{"formula": "hydroxyl-terminated α-Al2O3(0001) at a bridging OH coverage of 15.3 nm⁻²", "case": "Cl atom (in Cl5Ga2; bonded to 2 Ga) of the adsorbed product of the step O-H* + Ga2Cl6 → O-Ga2Cl5* + HCl, adsorbed at a surface density of 0.73 × 10¹⁴ per cm²", "xc": "PBEsol ΔSCF on r2SCAN+rVV10 geometries", "remark": "its lab check passed, but had no case like this; the product may have lower forms", "Cl 2p3/2 core-level binding energy (CLBE, from the surface's pre-adsorption vacuum level, aligned to one measured peak) [eV]": 203.11}
{"formula": "nitrogen substituting for oxygen near the interface of amorphous Al2O3 on amorphous InGaZnO4", "case": "2.7 Å into the a-Al2O3 from interface 1", "xc": "HISS", "remark": "one site in one model; includes a wider rearrangement of the stack; an unsure charge correction; its depth differs with its charge; the same calculation in HSE06 missed its lab check", "+5/+4 trap level above the valence band edge of amorphous InGaZnO4 [eV]": 2.01, "+4/-1 trap level above the valence band edge of amorphous InGaZnO4 [eV]": 2.44}
{"formula": "OsSi", "sg": "Pm-3m", "case": "unsupported (111) film with a thickness of 0.42 nm, made, 5 atomic planes, top and bottom surfaces terminated by silicon", "xc": "RPBE on rescaled r2SCAN geometries", "remark": "not checked against measurements", "energy per atom relative to the bulk crystal at 0 K (excess atoms referenced to diamond-structure Si) [eV per atom]": 0.488, "nominal-area surface energy γ (0 K, excess atoms at the chemical potential of bulk Si in the diamond structure) [J/m2]": 1.28}
{"formula": "hexagonal La2O3(0001), clean at the outset, after O→Br exchange of 5.8 O per nm² with 2 Br per O removed", "case": "simulation cell with a 1.20 nm² cross-section parallel to the surface", "xc": "r2SCAN+rVV10", "remark": "a rebuilt layer, which a real surface needn't reach; from a provisional projection", "bond-averaged ICOHP before surface treatment for the retained back bonds to oxygen of a raised surface lanthanum atom binding 4 added Br [eV]": -3.06, "ICOHP_avg of retained La–O back bonds following the modification step (lifted surface La coordinated by 4 introduced Br) [eV]": -4.71}
{"formula": "CCCHCHO* dissociation to CCCHCO* + H* at the (100) surface of iridium", "xc": "optB88-vdW//rev-vdW-DF2", "remark": "the same calculation in rev-vdW-DF2 missed its lab check", "intrinsic activation energy of the surface step, from the adsorbed reactant [eV]": 0.59}
{"formula": "GaAlAs2 (P-4m2) with C on 3.12% of the As sites (6.8×10²⁰ cm⁻³)", "case": "ordered alloy, periodic array of neutral dopants, at the undoped r2SCAN lattice, no spin-orbit coupling", "xc": "LAK on r2SCAN geometries", "remark": "not checked against measurements", "doped-to-undoped band velocity ratio at the Fermi surface, corrected for supercell band folding": 0.97, "Bloch character of the unfolded band at the Fermi energy [%]": 96, "C contribution to the band at the Fermi level [%]": 1.6, "wavefunction weight of the undoped band on the replaced atom at k_F [%]": 2.4}
{"formula": "clean W(110) surface", "case": "C atom (in C11H10Co2O5; bonded to O and Co, and to 3 W of the surface; one of 3 alike) of the adsorbed product of the step CCTBA → CO* + C11H10Co2O5* (CCTBA dissociates at its Co-C bond), adsorbed at a surface density of 0.88 × 10¹⁴ per cm²", "xc": "PBEsol ΔSCF on r2SCAN+rVV10 geometries", "remark": "its lab check passed, but had no case like this; the product may have lower forms", "E_B(C 1s) (E_F = 0, calibrated to one experimental line) [eV]": 285.02}
{"formula": "ordered Hf0.5Zr0.5O2", "sg": "Pc", "case": "Ta_{Hf}–La_{Hf} pair, polar orthorhombic phase, Hf and Zr in alternate (001) planes, charge -1, spin 1/2, about C1 symmetry, nucleus: Zr with 7 O at 2.04 to 2.26 Å, 3.45 Å from the atom with the most spin", "xc": "PBEsol on HSE06 geometries", "spin density integrated over the atom's Voronoi cell [electrons]": 0.028}
{"formula": "gaseous TaCl5(OH2)", "case": "name: aquapentachlorotantalum", "xc": "binary-encounter-Bethe (BEB) theory on G0W0 levels//ωB97X-D3(BJ)", "remark": "not checked against measurements", "total cross section for ionization by electron impact at 12 eV [Å²]": 0.380, "total cross section for ionization by electron impact at 15 eV [Å²]": 3.45, "total cross section for ionization by electron impact at 20 eV [Å²]": 9.38, "total cross section for ionization by electron impact at 30 eV [Å²]": 17.1, "total cross section for ionization by electron impact at 50 eV [Å²]": 23.0, "total cross section for ionization by electron impact at 70 eV [Å²]": 24.1}
{"formula": "V_O–Cl complex near the a-HfO2/1L-WS2 interface", "case": "1.1 Å into the a-HfO2 from interface 1", "xc": "HSE06+D3(BJ)", "remark": "one site in one model; the defect moves or rebonds away from this site; a lower structure may be missing; not checked against measurements", "passivation energy relative to a free Cl atom (positive for binding), E_F at the valence-band edge of monolayer WS2 [eV]": 1.69, "binding energy relative to a free Cl atom, positive if bound, Fermi level at the gap center of 1L WS2 [eV]": 2.73, "binding energy of Cl relative to the free atom (positive = bound), Fermi energy at the conduction band edge of monolayer WS2 [eV]": 3.76}
{"formula": "anatase TiO2", "sg": "I41/amd", "case": "V_{Ti}, net magnetization 1 μB (q = -1), 0 μB (q = -2), metastable geometry for q = -1", "xc": "HISS", "remark": "one charge is never the lowest (negative U); the host also self-traps holes; such values missed their lab check", "vertical transition energy for radiative hole capture, initial charge state -2 [eV]": 0.49}
{"formula": "reaction Ti(N(CH3)2)2Cl2* → Ti(N(CH3)2)Cl2* + N(CH3)2* on Si-terminated C54-TiSi2(111) precovered with 13.9 H per nm²", "case": "1.36 nm² of surface per periodic cell", "xc": "optB88-vdW//rev-vdW-DF2", "remark": "the same calculation in rev-vdW-DF2 missed its lab check on clean surfaces' barriers; the surface itself rearranges; the layer rearranges into a higher form than its reference, and a lower one may exist; may include a further rebuilding of the surface; getting through the layer probably has a higher barrier; it binds differently on the clean surface", "transition-state destabilisation relative to the clean surface, both energies referenced to the gas (positive = less stable) [eV]": 1.16}
{"formula": "Ta2C", "sg": "P-3m1", "case": "Cd_{i} migration", "xc": "optB86b-vdW on r2SCAN geometries", "remark": "not checked against measurements", "E_m in the (001) plane [eV]": 3.48, "upper bound on the barrier to 3D long-range migration, E_m [eV]": 4.19, "dissolution energy of Cd at the rate-limiting saddle point (reference: bulk cadmium) [eV]": 11.56, "ΔE (true interstitial − most stable form, on a host atom's site) [eV]": 0.77, "E_m for the direct interstitial mechanism, solute never residing on a host site [eV]": 3.01}
{"formula": "gas-phase oxidative addition of SiH4 to Pt(CH2CHCH2)2 to form PtH(CH2CHCH2)2(SiH3)", "xc": "transition-state theory with Eckart tunneling on ωB97M-V//ωB97X-D3(BJ)", "remark": "this method missed its lab check on rates; may be far slower at low pressure", "log10(k_∞/cm³ molecule⁻¹ s⁻¹) at 100 °C": -17.9, "log10(k_∞/cm³ molecule⁻¹ s⁻¹) at 200 °C": -16.8, "log10(k_∞/cm³ molecule⁻¹ s⁻¹) at 300 °C": -16.1, "log10(k_∞/cm³ molecule⁻¹ s⁻¹) at 400 °C": -15.6}
{"formula": "aqueous conversion of [WO2(C2H4NO2)(OH)2]⁻ (distorted octahedral, singlet, ligand bound by 1 O on N and 1 carbonyl O, protonated at amide N) to [WO2(C2H3NO2)(OH)]⁻ (trigonal bipyramidal, singlet, ligand bound by 1 O on N and 1 carbonyl O)", "case": "balanced by liquid water; ligand, in any protonation state: acetohydroxamate", "xc": "LC-ωPBE-D3(BJ)/SMD//B3LYP-D4 with no outer waters", "remark": "not checked against measurements", "standard Gibbs energy change (ΔG°, 25 °C) [kJ/mol]": 13.8}
{"formula": "rutile GeO2", "sg": "P42/mnm", "case": "Y on Ge's site, charge +1, spin 1, about C2v symmetry, nucleus: Ge with 6 O at 1.79 to 1.94 Å, 1.94 Å from the atom with the most spin, mean of 2 alike", "xc": "PBEsol on HSE06 geometries", "remark": "not a gapped ground state in this method", "e²qQ/h of ⁷³Ge [MHz]": 23.0, "spin density integrated over the atom's Voronoi cell [electrons]": -0.006}
{"formula": "2H-AlN", "case": "N_{Al}, charge state +1, Cs symmetry", "xc": "PBEsol at r2SCAN's lattice", "interatomic distance d_N–N from the defect N, averaged over 3 adjacent N atoms [Å]": 1.476}
{"formula": "amorphous 1:3:2 indium-gallium-zinc oxide", "case": "Zn atom (bonded to 6 O; to 5 O without the defect; 3.45 Å from the defect) at interstitial H (charge -1; as a hydroxyl; nearest metals Ga at 2.3 Å, Zn at 2.5 Å, Zn at 3.0 Å, In at 3.2 Å and Zn at 3.4 Å)", "xc": "r2SCAN meta-GGA", "remark": "such values missed their lab check; a learned potential made the glass; metals trap two of the electrons, and in HSE06 such forms are almost never as stable as charge +1; the sign means little, as η is near 1", "⁶⁷Zn C_Q [MHz]": -18.0, "η (EFG)": 0.93}
{"formula": "β-Ga2O3", "case": "Ga-site vanadium, 6-fold O-coordinated Ga site, mean distance 2.00 Å, total magnetic moment 1 μB for q = +1 and 2 μB for q = 0", "xc": "HSE06 hybrid DFT", "ε(+1/0) − E_v [eV]": 2.36, "E_c − ε(+1/0) [eV]": 1.85}
{"formula": "sinoite (Si2N2O)", "case": "V_{O}–Al_{Si} pair, lowest-energy structure taken separately for each charge", "xc": "HSE06 hybrid DFT", "remark": "not checked against measurements", "lowest principal value of the defect elastic dipole, q = -1, Fermi energy at the valence-band maximum (expansion positive) [eV]": -5.2, "elastic dipole tensor, middle principal component, q = -1, E_F at VBM, positive if the defect expands the lattice [eV]": 1.9, "maximum eigenvalue of the elastic dipole tensor P_ij for q = -1 and E_F = E_VBM (positive = expansive) [eV]": 5.1}
{"formula": "C interstitial near the interface of SiO2 on the (0001) and (000-1) faces of 4H-SiC, model 3", "case": "4H-SiC(000-1)/a-SiO2, C face, interface 2, 5.0 Å into a-SiO2, with 1 O + 1 Si nearest neighbours in charge state +2 and 1 O + 2 Si in charge state -2", "xc": "HSE06 hybrid DFT", "remark": "one site in one model", "net spin moment, q = 0 [Bohr magnetons]": 0.00, "d(C–O), shortest bond of the C atom, q = 0 [Å]": 1.220, "net atomic charge on the C atom from IAO population analysis, charge state 0 [e]": -0.20}
{"formula": "amorphous In-Ga-Zn oxide (In:Ga:Zn = 3:1:1)", "case": "O atom (bonded to 3 In; 3.10 Å from the defect) at an O vacancy (charge +2; the missing O was bonded to 2 In and 2 Zn; nearest metals Zn at 2.2 Å, In at 2.5 Å, Zn at 2.6 Å, In at 2.7 Å and Zn at 3.6 Å)", "xc": "r2SCAN meta-GGA", "remark": "not checked against measurements; a learned potential made the glass; without the cell's charged background, about 0.2 eV higher per unit of positive charge; with the core hole its sign may differ", "initial-state ΔBE(O 1s) vs. the O mean in the defect-free film [eV]": 0.01, "initial-state ΔBE(O 1s) vs. the same atom without the defect [eV]": 0.35}
{"formula": "amorphous 1:4:1 indium-gallium-zinc oxide", "case": "Ga atom (bonded to 4 O; 3.06 Å from the defect) at an O vacancy (charge 0; the missing O was bonded to 3 Ga; nearest metals Ga at 2.2 Å, Ga at 2.3 Å, Ga at 2.3 Å, Zn at 2.8 Å and Ga at 3.1 Å)", "xc": "LAK on r2SCAN geometries", "remark": "such values missed their lab check; a learned potential made the glass; includes a lasting rearrangement of the glass", "gallium-71 quadrupolar coupling C_Q [MHz]": -15.4}
{"formula": "elementary step Rh(acac)3* → Rh(acac)2* + acac* on Rh(211) with 1.1 acac nm⁻² preadsorbed", "case": "1.78 nm² cell, acac: acetylacetonate", "xc": "harmonic transition-state theory on rev-vdW-DF2", "remark": "this method missed its lab check on clean surfaces' barriers; DFT didn't follow the whole path; may be too fast, as any rise to the separated fragments isn't counted", "log10(k_1/s⁻¹), forward step, T = 200 °C": -0.7, "log10(k_1/s⁻¹), forward step, T = 300 °C": 1.8, "log10(k_1/s⁻¹), forward step, T = 400 °C": 3.6}
{"formula": "transition state of the gas-phase ligand exchange Sc(Me-amd)Cp2 + BH3 → ScHCp2 + BH2N(C(CH3)(NCH3))(CH3)", "case": "singlet path, step 2 of 2; Me-amd: N,N'-dimethylacetamidinate", "xc": "ωB97X-D3(BJ)", "B–N distance (bond formed in the reaction) [Å]": 1.49, "B–N Mayer BO (bond made in the reaction)": 1.28}
{"formula": "magnesium and molybdenum co-doped ZrO2, antipolar orthorhombic phase (Pbca), at 3.12% and 3.12% of cation sites, respectively", "case": "stress-free, Zr30MgMoO64 SQS supercell, one configuration", "xc": "r2SCAN meta-GGA", "remark": "not checked against measurements", "energy above the polar orthorhombic phase (Pca2_1) [meV per formula unit]": -8.4}
{"formula": "clean Mo(110) surface", "case": "band of the antisymmetric C-H stretch of CH3 bonded to three Mo (one mode per cell) at the reacting site after the step OMe* → O* + CH3* (earlier: OMe is adsorbed alone), cell covering 1.1 square nanometres", "xc": "rev-vdW-DF2", "remark": "such values missed their lab check in r2SCAN+rVV10; the product may have lower forms", "harmonic frequency [cm^-1]": 2627}
{"formula": "the reaction RuCl4* → RuCl3* + Cl* on Al-terminated RuAl(100) precovered with 16.7 H per nm²", "case": "1.07 nm² cell", "xc": "harmonic transition-state theory on rev-vdW-DF2", "remark": "this method missed its lab check on clean surfaces' barriers; the layer rearranges into a higher form than its reference, and a lower one may exist; it may split as it lands; may be too fast, as any rise to the separated fragments isn't counted", "log10(k_1/s⁻¹), forward step, T = 200 °C": 5.2, "log10(k_1/s⁻¹), forward step, T = 300 °C": 6.5, "log10(k_1/s⁻¹), forward step, T = 400 °C": 7.5}
{"formula": "amorphous In-Zn mixed oxide with a molar In-to-Zn ratio of 1:5", "case": "Zn atom (bonded to 4 O; 2.62 Å from the defect) at interstitial H (charge +1; as a hydroxyl; nearest metals Zn at 2.4 Å, Zn at 2.6 Å, Zn at 2.6 Å, Zn at 2.8 Å and Zn at 2.9 Å)", "xc": "HSE06 on r2SCAN geometries", "remark": "such values missed their lab check; a learned potential made the glass; includes a lasting rearrangement of the glass", "⁶⁷Zn C_Q [MHz]": 23.5}
{"formula": "SiH3(NiPr2) on freestanding 1L-WS2", "case": "not dissociated, surface concentration 0.72E14 cm-2", "xc": "r2SCAN+rVV10", "remark": "not checked against measurements", "adsorption energy, defined as E(adsorbate/surface) − E(surface) − E(free adsorbate) [eV]": -0.53}
{"formula": "a bilayer of GaSe-type In2SeTe (Se-In-In-Te from the bottom) on GaSe-type In2SeTe (Te-In-In-Se from the bottom) in AbbA CbbC stacking", "case": "sites lettered from the bottom, anions in capitals", "xc": "rev-vdW-DF2", "remark": "not checked against measurements", "interlayer shear mode (SM) frequency for rigid layers [cm^-1]": 16.0, "LB mode frequency (rigid-layer approximation) [cm^-1]": 21.4}
{"formula": "reaction Ni(cyclo[C(CHCH3)CHCHCHCH])* → Ni* + cyclo[C(CHCH3)CHCHCHCH]* on Ni-terminated δ-Ni2Si(100) (axes b < a < c) precovered with 15.3 Si per nm²", "case": "1.05 nm² of surface per periodic cell", "xc": "optB88-vdW//rev-vdW-DF2", "remark": "this method puts whole depositions too far uphill", "reaction energy with each species adsorbed separately [eV]": 0.23}